- Ca5Cu2Ir2O12 (P1): r²SCAN net spin moment μ_S from a spin-orbit calculation 0.11 μB per formula unit
- BiI3 (P-31m), Gd on Bi's site, in equilibrium with the phases into which the crystal would decompose: r2SCAN+rVV10 with HSE06 band edges energy of defect formation with the Fermi level at the gap centre 0.04 eV
- CaNi (R-3m): r2SCAN+rVV10 first (lowest) plasmon energy 8.59 eV
- Sc4MnZn (P-1): r²SCAN EFG tensor eigenvalue V_zz for Mn -1.44 ×10²¹ V/m², asymmetry parameter of the electric field gradient at Mn 0.57, absolute value of eQV_zz/h at the manganese nucleus 11.5 MHz, max. NQR freq. (Mn) 3.26 MHz, EFG tensor eigenvalue V_zz for Zn -1.78 ×10²¹ V/m², asymmetry parameter of the electric field gradient at Zn 0.55